At the DFT-PBEsol level, LaNi2Si2 (space group Fmmm) (remark: doubtful) shows a density of states within about 0.4 eV of the Fermi energy of 0.716 states/eV per atom.

At the DFT-PBEsol level, an Al3As4Ga2Sb(11-20) slab (space group R3m) (6.1 Å thin film) shows a surface energy per unit area of 0.72 J/m^2.

At the DFT-PBEsol level, the (110) surface of BeNi (space group Pm-3m) (9.1 Å film) shows a surface energy per unit area of 2.61 J/m^2.

At the DFT-PBEsol level, a C54 Ge2Ti(100) slab (6.2 Å thin film) shows a density of states within about 0.2 eV of the Fermi energy of 0.876 states/eV per atom.